Computed values

monoclinic Hg1 In4 Mg1 Se8 (Pm) | DFT-HSE06 | theoretical band gap Eg: 0.8 eV